At the PBEsol level, orthorhombic CuGeMoTi5 (space group Pmm2, no. 25) shows a density of 6.52 g/cm³ and a states at Fermi level of 1.06 per eV per atom.
According to r2SCAN, cubic Au2LuY (space group Fm-3m, no. 225) has a density of 12.26 g/cm³, an energy above competing phases of 33 meV/atom, a cohesive energy of 4.74 eV/atom and a states at Fermi level of 0.52 per eV per atom.
At the r2SCAN+rVV10 level, BaPbI (space group P4/nmm) shows a density of 6.67 g/cm³, an energy above competing phases of 97 meV/atom, a cohesive energy of 3.51 eV/atom and a states at Fermi level of 0.46 per eV per atom.
At the r2SCAN level, rhombohedral Ca3Cu5Si5Y6 (space group R3m, no. 160) shows a density of 4.03 g/cm³ and a cohesive energy of 4.44 eV/atom.
At the r2SCAN level, trigonal LiLuN2Sr (space group P3m1, no. 156) shows a density of 6.47 g/cm³, an energy above competing phases of 33 meV/atom and a cohesive energy of 4.62 eV/atom.
At the r2SCAN+rVV10 level, tetragonal AgF4K (space group I4/mcm, no. 140) shows a density of 3.88 g/cm³, an energy above competing phases of -70 meV/atom and a cohesive energy of 3.22 eV/atom. In experiments on it, the density is 3.81 g/cm³ (KBrF4 type, powder, X-ray density).
According to r2SCAN, hexagonal HfS (space group P6_3/mmc, no. 194) has a density of 10.31 g/cm³, a cohesive energy of 6.20 eV/atom and a states at Fermi level of 0.326 per eV per atom.
According to r2SCAN, orthorhombic BaGaHfN3 (space group Cmcm, no. 63) has a density of 7.78 g/cm³, an energy above competing phases of 158 meV/atom and a cohesive energy of 5.38 eV/atom.
According to r2SCAN, Na2GeTeO6 (space group R3) has a density of 4.74 g/cm³, an energy above competing phases of -44 meV/atom and a cohesive energy of 4.22 eV/atom.
At the r2SCAN level, V3S8 (space group P-3m1) shows a density of 3.31 g/cm³, a cohesive energy of 4.02 eV/atom and a states at Fermi level of 0.49 per eV per atom.
At the r2SCAN level, tetragonal Be2Co (space group I4/mmm, no. 139) shows a density of 5.13 g/cm³, an energy above competing phases of 26 meV/atom, a cohesive energy of 4.30 eV/atom and a states at Fermi level of 0.28 per eV per atom.
According to r2SCAN+rVV10, triclinic O8Sb2TiW (space group P1, no. 1) has a density of 6.50 g/cm³, an energy above competing phases of 9 meV/atom and a cohesive energy of 5.72 eV/atom.
At the r2SCAN level, β-CdO4U shows a density of 8.05 g/cm³, an energy above competing phases of -56 meV/atom and a cohesive energy of 5.64 eV/atom.
At the r2SCAN level, tetragonal BaSr2 (space group I4/mmm, no. 139) shows a density of 2.93 g/cm³ and a cohesive energy of 1.86 eV/atom.
At the r2SCAN+rVV10 level, monoclinic ILa2Ni2 (space group P2_1/m, no. 11) shows a density of 6.72 g/cm³, an energy above competing phases of -69 meV/atom, a cohesive energy of 4.72 eV/atom and a states at Fermi level of 0.63 per eV per atom.
At the vdW-DF3-opt2 level, PbFCl-type BrCaF shows a density of 3.90 g/cm³ and an energy above competing phases of -32 meV/atom.
At the vdW-DF-cx level, BaCaSnS4 (space group I-4) shows a density of 3.63 g/cm³.
At the r2SCAN+rVV10 level, orthorhombic O2Se (space group Pbcm, no. 57) shows a density of 4.40 g/cm³ and a cohesive energy of 3.52 eV/atom. In the lab, O2Se (downeyite, P42/mbc) shows a density of 4.161 g/cm³ (X-ray).
At the r2SCAN level, NaCuH3 (space group Pm-3m) shows a density of 3.59 g/cm³, an energy above competing phases of 54 meV/atom, a cohesive energy of 2.48 eV/atom and a states at Fermi level of 0.11 per eV per atom.
At the r2SCAN level, ThS2 (space group P-62m) shows a density of 7.30 g/cm³, an energy above competing phases of 25 meV/atom and a cohesive energy of 6.24 eV/atom. In experiments on ThS2 (Pnma), the density is 7.3 g/cm³ (pycnometry) and the cohesive energy is 6.15 eV per atom (heats of formation).
According to PBE, Heusler AlCu2Zr has a density of 6.67 g/cm³, an energy above competing phases of -4 meV/atom, a cohesive energy of 4.54 eV/atom and a states at Fermi level of 0.33 per eV per atom.
At the r2SCAN level, rhombohedral CsPb3Tl4 (space group R-3m, no. 166) shows a density of 8.96 g/cm³, a cohesive energy of 2.23 eV/atom and a states at Fermi level of 0.527 per eV per atom.
According to r2SCAN+rVV10, MgIn2Cl4 (space group I4/mmm) has a density of 3.48 g/cm³, an energy above competing phases of 48 meV/atom and a cohesive energy of 3.25 eV/atom.
At the r2SCAN+rVV10 level, KPdH4 (space group P4/mmm) shows a density of 3.85 g/cm³, an energy above competing phases of 37 meV/atom, a cohesive energy of 2.66 eV/atom and a states at Fermi level of 0.06 per eV per atom.
According to r2SCAN+rVV10, CsSiPTe (space group I-4) has a density of 3.51 g/cm³, an energy above competing phases of 118 meV/atom and a cohesive energy of 3.46 eV/atom.
According to r2SCAN, LaInBi2 (space group Cmcm) has a density of 8.43 g/cm³, an energy above competing phases of 19 meV/atom, a cohesive energy of 3.40 eV/atom and a states at Fermi level of 0.30 per eV per atom.
At the r2SCAN+rVV10 level, orthorhombic BiClSe (space group Pnma, no. 62) shows a density of 6.57 g/cm³ and a cohesive energy of 2.96 eV/atom.
According to r2SCAN+rVV10, tetragonal AsKMn (space group P4/nmm, no. 129) has a density of 3.86 g/cm³, an energy above competing phases of -152 meV/atom and a cohesive energy of 3.17 eV/atom.
According to r2SCAN, TlBiS2 (space group R3m) has a density of 7.18 g/cm³, an energy above competing phases of 12 meV/atom and a cohesive energy of 3.05 eV/atom.
At the r2SCAN level, BaAcTl2 (space group Amm2) (no spin) shows a density of 8.25 g/cm³, a cohesive energy of 2.91 eV/atom and a states at Fermi level of 0.748 per eV per atom.
According to r2SCAN, tetragonal As4BCuSi2 (space group I-4, no. 82) has a density of 4.79 g/cm³, an energy above competing phases of 82 meV/atom and a cohesive energy of 3.90 eV/atom.
At the r2SCAN level, tetragonal Cd4Ge3Sr (space group P4/mmm, no. 123) shows a density of 6.62 g/cm³, an energy above competing phases of 51 meV/atom, a cohesive energy of 2.41 eV/atom and a states at Fermi level of 0.17 per eV per atom.